Computed values

SrGdBi in I4/mmm, #139
functional: r²SCAN+rVV10
net spin moment: 2.75 Bohr magnetons per atom

Li₈O(BO₃)₂ in P1̄, #2
functional: DFT (r2SCAN)
net spin moment: 0.00 Bohr magnetons per atom